Computed values

a free-standing (111) film of 2 cation layers cut from monoclinic (P21/c) HfO2, with 4 H2O taken up on each face per 49 Å² cell | HSE06 on r2SCAN+rVV10 geometries (remark: not checked against measurements; sensitive to the arrangement of H; the k-mesh can miss a band edge) | electron affinity (EA) based on the bulk conduction band edge, averaged over the top and bottom surfaces 1.46 eV
a free-standing (011) film of 8 cation layers cut from monoclinic (P21/c) Hf0.5Zr0.5O2, Hf and Zr in alternate planes, at -3% biaxial strain, bare | one-shot HSE06 on r2SCAN+rVV10 orbitals and geometries (remark: not checked against measurements; the k-mesh can miss a band edge) | EA (bulk band edge, higher-vacuum-level surface) 2.64 eV | electron affinity from the bulk CBM at the surface with the lower vacuum level 2.55 eV
isolated slab with 3 metal-atom layers built from bulk P21/c ZrO2 in the (111) orientation, no adsorbates | r2SCAN+rVV10 (remark: not checked against measurements; the k-mesh can miss a band edge) | electron affinity (EA) based on the bulk conduction band edge, averaged over the top and bottom surfaces 3.08 eV